Computed values

- terbium iron boride Tb4Fe3B6 in #12, (110) slab, top layer a half-occupied layer of Tb, then 2 B and Tb and, on the other side, top layer a half-occupied layer of Tb, then Tb, 2 B and Fe: r2SCAN average surface energy of the two slab faces 1.92 J/m2, mean direction-averaged surface stress (tensile positive) 1.9 N/m
- copper mercury gallium selenide CuHg2GaSe4 in #82, (102) slab, top layer Se, then CuHg2GaSe2: r2SCAN+rVV10 average surface energy of the two slab faces 0.44 J/m2, mean direction-averaged surface stress (tensile positive) 0.3 N/m
- intermetallic YCu4Al8(101) in #139, top layer a half-occupied layer of Al, then Al and Cu2Al2 and, on the other side, top layer a half-occupied layer of Al, then YCu2Al2: r2SCAN average surface energy of the two slab faces 1.28 J/m2, mean direction-averaged surface stress (tensile positive) 1.9 N/m
- intermetallic CaLaSn(103) in #139, top layer Ca, then La and, on the other side, top layer La, then Sn: r2SCAN average surface energy of the two slab faces 0.99 J/m2, mean direction-averaged surface stress (tensile positive) 0.4 N/m
- ScNi2 in Fd-3m, (111) surface, ending in half a plane of Sc over Ni and, on the other side, ending in half a plane of Sc over 3 Ni: r2SCAN average surface energy of the two slab faces 2.10 J/m2, mean direction-averaged surface stress (tensile positive) 1.8 N/m
- hafnium tin oxide Hf3SnO8 in #3, (001) slab, top layer 2 O, then 2 Hf and, on the other side, top layer 2 O, then HfSn: r2SCAN average surface energy of the two slab faces 1.74 J/m2, energy of filled surface states above the top of the valence band 0.71 eV, unoccupied surface-state position below the conduction band edge 0.45 eV, mean direction-averaged surface stress (tensile positive) 0.4 N/m
- silver nickel gallium fluoride Ag2NiGaF7 in #74, (110) slab, top layer a half-occupied layer of F, then F and F: r2SCAN+U average surface energy of the two slab faces 0.66 J/m2, energy of filled surface states above the top of the valence band 0.43 eV, mean direction-averaged surface stress (tensile positive) 0.9 N/m
- L21 Ni2ZrGa(111), top layer Zr, then Ni and, on the other side, top layer Ni, then Ga: r2SCAN average surface energy of the two slab faces 1.96 J/m2, mean direction-averaged surface stress (tensile positive) 5.2 N/m
- ordered CoGa0.5Al0.5(111) in #225, top layer Co, then Al and, on the other side, top layer Ga, then Co: r2SCAN average surface energy of the two slab faces 2.46 J/m2, mean direction-averaged surface stress (tensile positive) 1.3 N/m
- Ag2 Cd1 Ge1 Se1 Te3(010) in #8, top layer AgTe, then AgTe and, on the other side, top layer CdGeTeSe, then AgTe: r2SCAN+rVV10 average surface energy of the two slab faces 0.48 J/m2, mean direction-averaged surface stress (tensile positive) 0.8 N/m
- Cd8Te7Se in F-43m, (210) surface, ending in half a plane of Te over Cd: r2SCAN+rVV10 average surface energy of the two slab faces 0.56 J/m2, energy of filled surface states above the top of the valence band 0.74 eV, mean direction-averaged surface stress (tensile positive) 0.2 N/m
- niobium sulfide Nb2S3 in #11, (20-1) slab, top layer a half-occupied layer of Nb, then a half-occupied layer of S, S and 2 S and, on the other side, top layer S, then a half-occupied layer of S, a half-occupied layer of Nb and 2 Nb: r2SCAN average surface energy of the two slab faces 0.61 J/m2, mean direction-averaged surface stress (tensile positive) 0.3 N/m
- Ag2 Ge1 Hg1 Se3 Te1(001) in #8, top layer a half-occupied layer of Ag, then 2 Se and, on the other side, top layer a half-occupied layer of Ag, then Te: r2SCAN+rVV10 average surface energy of the two slab faces 0.35 J/m2, mean direction-averaged surface stress (tensile positive) 0.1 N/m
- intermetallic MnFe6Ga(10-11) in #187, top layer 2 Fe, then 2 Fe and FeGa and, on the other side, top layer MnFe, then FeGa: r2SCAN average surface energy of the two slab faces 2.16 J/m2, mean direction-averaged surface stress (tensile positive) 0.9 N/m
- barium manganese niobate (Ba3MnNb2O9) in #164, (10-11) slab, top layer a half-occupied layer of MnO2, then BaO: r2SCAN+U average surface energy of the two slab faces 1.11 J/m2, unoccupied surface-state position below the conduction band edge 0.10 eV, mean direction-averaged surface stress (tensile positive) -0.2 N/m
- Cu2V6O15 in P-1, (001) surface, ending in Cu over Cu, 2 O and 2 O and, on the other side, ending in 2 O over 2 V: r2SCAN average surface energy of the two slab faces 0.89 J/m2, mean direction-averaged surface stress (tensile positive) -0.8 N/m
- C1 Co1 Fe1 Ge2 Y2(100) in #8, top layer a half-occupied layer of Y, then Ge and Co and, on the other side, top layer a half-occupied layer of Y, then C, Y, Ge and Fe: r2SCAN average surface energy of the two slab faces 1.89 J/m2, mean direction-averaged surface stress (tensile positive) 1.0 N/m
- intermetallic Y3Mg3Ir2Pt(11-20) in #189, top layer a half-occupied layer of Mg, then 2 Mg and, on the other side, top layer a half-occupied layer of Mg, then 2 Y: r2SCAN average surface energy of the two slab faces 1.23 J/m2, mean direction-averaged surface stress (tensile positive) 1.9 N/m
- γ2-Mn5Al8 in R3m, (10-11) surface, ending in Al over Mn2Al and, on the other side, ending in 2 Al over 3 Al: r2SCAN average surface energy of the two slab faces 1.35 J/m2, mean direction-averaged surface stress (tensile positive) 1.8 N/m
- vanadium boride V5B6 in #65, (010) slab, top layer V, then B and B: r2SCAN average surface energy of the two slab faces 3.94 J/m2, mean direction-averaged surface stress (tensile positive) 2.2 N/m
- L21 Co2VAl(111), top layer Co, then Al and, on the other side, top layer V, then Co: r2SCAN average surface energy of the two slab faces 3.14 J/m2, mean direction-averaged surface stress (tensile positive) 2.0 N/m
- vanadium molybdenum arsenide VMoAs2 in #26, (010) slab, top layer As, then V and, on the other side, top layer As, then Mo: r2SCAN average surface energy of the two slab faces 1.70 J/m2, mean direction-averaged surface stress (tensile positive) -0.3 N/m
- intermetallic Li2MgIr(111) in #215, top layer a half-occupied layer of Li, then LiMg3 and, on the other side, top layer a half-occupied layer of Li, then Li: r2SCAN average surface energy of the two slab faces 1.03 J/m2, mean direction-averaged surface stress (tensile positive) 1.3 N/m
- Y3C4 in P4/mnc, (101) surface, ending in YC over YC, C and YC and, on the other side, ending in C over C: r2SCAN average surface energy of the two slab faces 1.37 J/m2, mean direction-averaged surface stress (tensile positive) 0.3 N/m